DFT-LDA run on In2CN [P4/mmm] finished: formation energy per atom = 0.77 eV per atom
MACE-MPA-0 (machine-learned potential) run on Pb2FeH6 [Fm-3m] finished: formation energy per atom = 0.15 eV per atom
DFT (PBEsol) run on Mg4Cd4Te7Se [P3m1] finished: formation energy per atom = -0.62 eV per atom
r2SCAN meta-GGA run on AlInO3 [R3m] finished: formation energy per atom = -2.58 eV per atom
r2SCAN meta-GGA run on MoTi2TaCN3 [P3m1] (remark: doubtful: it includes the strain energy of another functional's geometry) finished: formation energy per atom = -0.97 eV per atom
DFT-LDA run on TiMoN2 [P-6m2] (remark: doubtful: it includes the strain energy of another functional's geometry) finished: formation energy per atom = -1.34 eV per atom
PET-OMat-S (machine-learned potential) run on Ga3AlAsP2Sb [Aem2] finished: formation energy per atom = -0.34 eV per atom
DFT (PBEsol) run on TiTaN2 [Imm2] finished: formation energy per atom = -1.51 eV per atom